Calculated properties

Q: What does ωB97M-V with measured sublimation enthalpies and rev-vdW-DF2's formation energy of the solid give for the reaction of gaseous MoBr₄ with 6 Si₂Cl₆(g) to give solid MoSi₂, 4 SiBrCl₃(g) and 6 SiCl₄(g) (remark: this method missed its lab check)?
A: The reaction enthalpy at 298 K is -5.74 eV.

Task: estimate the ωB97M(2) with measured sublimation enthalpies and rev-vdW-DF2's formation energy of the solid result for the reaction 2 Ni(iPr-dad)2(g) + 5 Al(CH3)2Cl(g) → Ni2Al3(s) + 3/2 AlCl3(g) + 1/2 AlCl(g) + 17 C2H2(g) + 8 HCN(g) + 26 H2(g) (iPr-dad: 1,4-diisopropyl-1,4-diazabutadiene) (remark: the same calculation in ωB97M-V missed its lab check).
Answer: reaction enthalpy at 298 K 53.94 eV

Q: What does ωB97M(2) with measured sublimation enthalpies give for conversion of one W(C₆H₆)₂(g) with 18 CH₃CH₂OH(g) to W(s), releasing 18 CH₃CHO(g) and 12 CH₄(g) (remark: the same calculation in ωB97M-V missed its lab check)?
A: The reaction enthalpy at 298 K is 0.10 eV.

Q: What does CCSD(T) with measured sublimation enthalpies give for the reaction MoCp(CO)2(NO)(g) + 1/12 N2H4(g) → Mo(s) + 5/6 CpH(g) + 17/6 CO(g) + 7/12 N2(g) + 1/6 H2O(g)?
A: The reaction enthalpy at 298 K is -0.43 eV.

Task: estimate the ωB97M(2) with measured sublimation enthalpies and rev-vdW-DF2's formation energy of the solid result for the reaction Co(acac)2(g) + 2 SiH2I2(g) → CoSi2(s) + 3/2 CH3CCC(CH3)O(g) + 5/2 CO(g) + 5/2 H2(g) + 4 HI(g) (acac: acetylacetonate) (remark: the same calculation in ωB97M-V missed its lab check).
Answer: reaction enthalpy at 298 K 6.47 eV

Task: estimate the ωB97M-V with measured sublimation enthalpies result for the reaction NiCp2(g) + 10 HCOOH(g) → Ni(s) + 20 CO(g) + 15 H2(g) (remark: this method missed its lab check).
Answer: reaction enthalpy at 298 K 13.79 eV

Task: estimate the ωB97M-V with measured sublimation enthalpies and rev-vdW-DF2's formation energy of the solid result for the reaction Sc(acac)3(g) + SiH3CH3(g) → ScSi(s) + 9/4 CH3C(O)CHCCH2(g) + 15/4 CO(g) + 19/4 H2(g) + CH4(g) (acac: acetylacetonate) (remark: this method missed its lab check).
Answer: reaction enthalpy at 298 K 12.63 eV

Q: What does ωB97M(2) with measured sublimation enthalpies and rev-vdW-DF2's formation energy of the solid give for the reaction 7/2 Ti(N(CH3)2)2Cl2(g) + 1/2 Si2Cl6(g) → TiSi(s) + 5/2 TiCl4(g) + 7 CH3NCH2(g) + 7/2 H2(g) (remark: the same calculation in ωB97M-V missed its lab check)?
A: The reaction enthalpy at 298 K is 9.49 eV.

Q: What does CCSD(T) with measured sublimation enthalpies give for the reaction Ir(CH2CHCHCH2)Cp(g) + 2/11 (CH3)3CNH2(g) → Ir(s) + CpH(g) + 25/22 CH2CHCHCH2(g) + 2/11 HCN(g)?
A: The reaction enthalpy at 298 K is 0.59 eV.

Q: What does ωB97M(2) with measured sublimation enthalpies give for the reaction Ru(CH2CHCHCH2)(PhEt)(g) + 8 N2O(g) → Ru(s) + PhEt(g) + 4 CO2(g) + 3 H2(g) + 8 N2(g) (PhEt: ethylbenzene) (remark: the same calculation in ωB97M-V missed its lab check)?
A: The reaction enthalpy at 298 K is -24.47 eV.

Task: estimate the ωB97M(2) with measured sublimation enthalpies and rev-vdW-DF2's formation energy of the solid result for the reaction 5 Mo(CO)6(g) + 3/2 Si2H6(g) → Mo5Si3(s) + 30 CO(g) + 9/2 H2(g) (remark: the same calculation in ωB97M-V missed its lab check).
Answer: reaction enthalpy at 298 K 11.30 eV

Q: What does ωB97M-V with measured sublimation enthalpies and rev-vdW-DF2's formation energy of the solid give for the reaction 5 Ti(CH3)2Cp2(g) + 13 SiH3N(CH3)2(g) → Ti5Si3(s) + 10 cyclo[CH(SiH3)CHCHCHCH](g) + 13 CH3NCH2(g) + 5 C2H4(g) + 16 H2(g) (remark: this method missed its lab check)?
A: The reaction enthalpy at 298 K is 23.06 eV.

Task: estimate the ωB97M(2) with measured sublimation enthalpies result for the reaction Co(Me-amd)2(g) + 4 H2O2(g) → Co(s) + 4 CO2(g) + 4 HCN(g) + 11 H2(g) (Me-amd: N,N'-dimethylacetamidinate) (remark: the same calculation in ωB97M-V missed its lab check).
Answer: reaction enthalpy at 298 K -6.51 eV

Task: estimate the ωB97M-V with measured sublimation enthalpies and rev-vdW-DF2's formation energy of the solid result for the reaction 11/3 AlH3(N(CH3)3)(g) + 1/2 [NiCl2]2(g) → NiAl3(s) + 2/3 AlCl3(g) + 11/3 N(CH3)3(g) + 11/2 H2(g) (remark: this method missed its lab check).
Answer: reaction enthalpy at 298 K -3.69 eV

Q: What does ωB97M(2) with measured sublimation enthalpies and rev-vdW-DF2's formation energy of the solid give for the reaction Cu(acac)2(g) + 5/2 [AlH(CH3)2]2(g) → CuAl(s) + 2 Al(acac)(CH3)2(g) + 2 Al(CH3)3(g) + 5/2 H2(g) (acac: acetylacetonate) (remark: the same calculation in ωB97M-V missed its lab check)?
A: The reaction enthalpy at 298 K is -4.06 eV.

Q: What does CCSD(T) with measured sublimation enthalpies give for the reaction Pt(CH3)2(CO)2(g) + 5/2 O2(g) → Pt(s) + 2 CO2(g) + 2 CO(g) + 2 H2(g) + H2O(g)?
A: The reaction enthalpy at 298 K is -10.47 eV.

Task: estimate the ωB97M(2) with measured sublimation enthalpies and rev-vdW-DF2's formation energy of the solid result for the reaction Ni(CH2CHCH2)Cp(g) + 3 SiH4(g) → NiSi2(s) + CpH(g) + SiH3CH2CHCH2(g) + 4 H2(g) (remark: the same calculation in ωB97M-V missed its lab check).
Answer: reaction enthalpy at 298 K -0.82 eV

Task: estimate the ωB97M(2) with measured sublimation enthalpies and rev-vdW-DF2's formation energy of the solid result for the reaction 2 Ni(iPr-dad)2(g) + 1/2 Si2Cl6(g) → Ni2Si(s) + 4 CH3CN(g) + 6 C2H4(g) + 4 C2H2(g) + 4 HCN(g) + 13/2 H2(g) + 3 HCl(g) (iPr-dad: 1,4-diisopropyl-1,4-diazabutadiene) (remark: the same calculation in ωB97M-V missed its lab check).
Answer: reaction enthalpy at 298 K 22.63 eV

Q: What does ωB97M-V with measured sublimation enthalpies and rev-vdW-DF2's formation energy of the solid give for the reaction 2 Ti(N(CH3)2)2Cl2(g) + 4 SiH2I2(g) → TiSi2(s) + TiCl4(g) + 2 SiI4(g) + 4 CH3NCH2(g) + 6 H2(g) (remark: this method missed its lab check)?
A: The reaction enthalpy at 298 K is 4.48 eV.

Q: What does ωB97M(2) with measured sublimation enthalpies and rev-vdW-DF2's formation energy of the solid give for the reaction Sc(Me-amd)Cp2(g) + 25/4 [AlH(CH3)2]2(g) → Al3Sc(s) + 2 AlCp(g) + 15/2 Al(CH3)3(g) + C2H4(g) + 2 HCN(g) + 13/2 H2(g) + 5/2 CH4(g) (Me-amd: N,N'-dimethylacetamidinate) (remark: the same calculation in ωB97M-V missed its lab check)?
A: The reaction enthalpy at 298 K is 9.47 eV.

Task: estimate the ωB97M-V with measured sublimation enthalpies and rev-vdW-DF2's formation energy of the solid result for the reaction Co(acac)3(g) + 1/2 Si2H6(g) → CoSi(s) + 9/2 C2H4(g) + 6 CO(g) + 3 H2(g) (acac: acetylacetonate) (remark: this method missed its lab check).
Answer: reaction enthalpy at 298 K 6.21 eV

Q: What does ωB97M(2) with measured sublimation enthalpies give for the reaction Rh(acac)3(g) + 69/2 O3(g) → Rh(s) + 15 CO2(g) + 69/2 O2(g) + 21/2 H2O(g) (acac: acetylacetonate) (remark: the same calculation in ωB97M-V missed its lab check)?
A: The reaction enthalpy at 298 K is -138.63 eV.

Q: What does CCSD(T) with measured sublimation enthalpies and rev-vdW-DF2's formation energy of the solid give for the reaction 3 Al(CH3CH(CH2)CH3)3(g) + RhF6(g) → RhAl(s) + 2 AlF3(g) + 9 CH3C(CH2)CH3(g) + 9/2 H2(g)?
A: The reaction enthalpy at 298 K is -15.05 eV.

Task: estimate the ωB97M(2) with measured sublimation enthalpies and rev-vdW-DF2's formation energy of the solid result for the reaction 5/3 Al(CH3CH(CH2)CH3)3(g) + Co(tmeda)Cl2(g) → CoAl(s) + 2/3 AlCl3(g) + tmeda(g) + 5 CH3C(CH2)CH3(g) + 5/2 H2(g) (tmeda: tetramethylethylenediamine) (remark: the same calculation in ωB97M-V missed its lab check).
Answer: reaction enthalpy at 298 K 1.69 eV

Task: estimate the ωB97M-V with measured sublimation enthalpies and rev-vdW-DF2's formation energy of the solid result for the reaction RuCp2(g) + 17/7 Al(CH3)3(g) → RuAl(s) + 10/7 Al(CH3)2Cp(g) + CpH(g) + 1/2 H2(g) + 16/7 CH4(g) (remark: this method missed its lab check).
Answer: reaction enthalpy at 298 K -1.73 eV

Task: estimate the ωB97M(2) with measured sublimation enthalpies and rev-vdW-DF2's formation energy of the solid result for the reaction Sc(Me-amd)Cp2(g) + Al(N(CH3)2)3(g) → ScAl(s) + 15/2 C2H2(g) + 5 HCN(g) + 17/2 H2(g) (Me-amd: N,N'-dimethylacetamidinate) (remark: the same calculation in ωB97M-V missed its lab check).
Answer: reaction enthalpy at 298 K 27.51 eV

Q: What does ωB97M-V with measured sublimation enthalpies give for the reaction Cu(hfac)(cod)(g) + Al(CH3)3(g) → Cu(s) + Al(hfac)(CH3)2(g) + cod(g) + CH3(g) (cod: 1,5-cyclooctadiene, hfac: hexafluoroacetylacetonate) (remark: this method missed its lab check)?
A: The reaction enthalpy at 298 K is -0.28 eV.